DFT results

According to vdW-DF-cx, BaSrAs (space group R3m, rhombohedral) has a magnetic moment per atom of 0.30 μB per atom. At the HSE06 level, rocksalt PbSe (space group Fm-3m, cubic) shows a magnetic moment per atom of 0.00 μB per atom. At the r2SCAN level, Ge₅Te₂S₈ (space group I-4, tetragonal) shows a magnetic moment per atom of 0.00 μB per atom. According to r2SCAN, Ba₄Sc₃NpO₁₂ (space group Im-3m, cubic) (remark: the magnetic order is undecided) has a magnetic moment per atom of 0.09 μB per atom.